Computed values

MgCd4O5 (space group I4/m) by r2SCAN meta-GGA -> cell volume per atom 12.4 Å^3/atom